DFT results

DFT (PBEsol) gives trigonal lanthanum lutetium oxide [#156] an incompressibility of 136 GPa.
DFT (PBE) gives cubic tantalum monocarbide [#216] an incompressibility of 225 GPa. When TaC (rock salt, Fm-3m) is measured, the bulk modulus is 283 GPa (single crystal, from measured single-crystal elastic constants).
DFT (LDA) predicts that LiAgS [F-43m] has an incompressibility of 69 GPa.
PET-OMat-S (machine-learned potential) gives rhombohedral MgCr4S6 [#148] an incompressibility of 57 GPa.